Computed values

Q: What does HSE06 on r2SCAN geometries give for an In atom (bonded to 5 O at 2.01 to 2.38 Å) in In<sub>2</sub>O<sub>3</sub> in the amorphous state (quenched structure 4, no defects) (remark: such values missed their lab check, which had only other elements; a learned potential made the glass)?
A: The quadrupole coupling constant C_Q of ¹¹⁵In is -271 MHz.